DFT results

| crystal | case | functional | remark | result |
|---|---|---|---|---|
| initially bare ZrN(100), after adsorbing 14.3 Cl per nm² | reaction Cl(g) → Cl(surface), 0.84 nm² cell | rev-vdW-DF2//r2SCAN+rVV10 | not checked against measurements; a rebuilt layer, which a real surface needn't reach; its electronic state is in doubt; the slab may be too thin; this coverage is unstable against its neighbours, or a lower structure was missed | coverage-averaged reaction energy, 0 → this coverage -3.56 eV |
| rearranged form of bare β-Si3N4(0001), after replacing 2.7 N per nm² by 3 Br each | reaction N(surface) + 3/2 Br2(g) → 3 Br(surface) + 1/2 N2(g), 1.50 nm² cell | r2SCAN+rVV10 | not checked against measurements; a rebuilt layer, which a real surface needn't reach; its edge-sharing tetrahedra may be unusually reactive | coverage-averaged reaction energy, 0 → this coverage -5.61 eV |
| hexagonal 4H-SiC(11-20), initially bare, with S adsorbed at 0.9 per nm² | reaction H2S(g) → S(surface) + H2(g), in-plane supercell area: 1.07 nm2 | HSE06//r2SCAN+rVV10 | r2SCAN+rVV10 missed its lab check on metals | coverage-averaged reaction energy, 0 → this coverage -1.02 eV |
| initially bare Rh(100), after adsorbing 13.9 S per nm² | reaction S(g) → S(surface), 1.15 nm² cell | rev-vdW-DF2//r2SCAN+rVV10 | r2SCAN+rVV10 missed its lab check; a rebuilt layer, which a real surface needn't reach; r2SCAN+rVV10's magnetism here may be an artefact | coverage-averaged reaction energy, 0 → this coverage -4.72 eV |
| rearranged form of bare monoclinic ZrO2(001), after adsorbing 8.4 HF per nm² | reaction HF(g) → HF(surface, split or whole), 1.07 nm² cell | r2SCAN+rVV10 | not checked against measurements; a rebuilt layer, which a real surface needn't reach | coverage-averaged reaction energy, 0 → this coverage -1.92 eV; average reaction energy from 5.6 per nm² to this coverage -1.44 eV |
| GaN(0001) with 0.75 ML F (relative to top-layer Ga) and 1.0 HF nm⁻² adsorbed | reaction HF(g) → HF(surface, split or whole), in-plane supercell area: 1.05 nm2 | rev-vdW-DF2//r2SCAN+rVV10 | not checked against measurements; the polar slab has an unscreened field | coverage-averaged reaction energy, 0 → this coverage -1.05 eV |
| Ru(10-10) surface carrying 8.7 adsorbed nitrogen atoms per nm², with no termination before adsorption | reaction NH3(g) → N(surface) + 3/2 H2(g), in-plane supercell area: 0.92 nm2 | rev-vdW-DF2//r2SCAN+rVV10 | r2SCAN+rVV10 missed its lab check; r2SCAN+rVV10's magnetism here may be an artefact | coverage-averaged reaction energy, 0 → this coverage 0.22 eV |
| Si(111), with one F on each top Si atom, after adsorbing 3.5 F per nm² | reaction F(g) → F(surface), 1.15 nm² cell | RPBE//r2SCAN+rVV10 | r2SCAN+rVV10 missed its lab check on metals; a rebuilt layer, which a real surface needn't reach | coverage-averaged reaction energy, 0 → this coverage -4.36 eV |
| Cl-terminated Ge(111) (one Cl per top Ge) with 21.7 O per nm² adsorbed | reaction H2O(g) → O(surface) + H2(g), in-plane supercell area: 1.25 nm2 | RPBE//r2SCAN+rVV10 | r2SCAN+rVV10 missed its lab check on metals; a rebuilt layer, which a real surface needn't reach | coverage-averaged reaction energy, 0 → this coverage 0.31 eV |
| Pd(111) surface carrying 3.8 adsorbed oxygen atoms per nm², with no termination before adsorption | reaction 1/2 O2(g) → O(surface), in-plane supercell area: 0.79 nm2 | r2SCAN+rVV10 | this method missed its lab check; its electronic state is in doubt; r2SCAN+rVV10's magnetism here may be an artefact | coverage-averaged reaction energy, 0 → this coverage -1.38 eV; average reaction energy from 1.3 per nm² to this coverage -1.40 eV |